Calculated properties

Q: What does r2SCANh give for triclinic C15O48PbTi8 (P1)?
A: The formation enthalpy is -1.94 eV atom⁻¹.

Task: estimate the r2SCAN+U+rVV10 result for monoclinic CuMn2O5 (C2/c).
Answer: formation enthalpy -1.52 eV atom⁻¹

Q: What does r2SCAN+rVV10 give for cubic N8NbTi7 (Fm-3m)?
A: The formation enthalpy is -1.92 eV atom⁻¹.

Task: estimate the HSE result for tetragonal BeCa3N2O (P4/mmm).
Answer: formation enthalpy -1.54 eV atom⁻¹

Task: estimate the PBE0 result for m-LaNbO4.
Answer: formation enthalpy -3.30 eV atom⁻¹

Task: estimate the r²SCAN result for G-phase Al16Co7Ti6.
Answer: formation enthalpy -0.49 eV atom⁻¹

Task: estimate the HSE06+D3 result for monoclinic GeO32Se15 (Cm).
Answer: formation enthalpy -0.69 eV atom⁻¹

Task: estimate the r2SCAN+rVV10 result for tetragonal Cu2GeMgSe4 (I-42m).
Answer: formation enthalpy -0.57 eV atom⁻¹